Computed values

zinc beryllium telluride (Zn3BeTe4) (space group P-43m), zinc self-interstitial (Zn_{i}), at the allowed chemical potentials that minimize its formation energy / r2SCAN+rVV10 with HSE06 band edges (remark: further charges may be stable) / formation energy with Fermi level in mid gap: 2.90 eV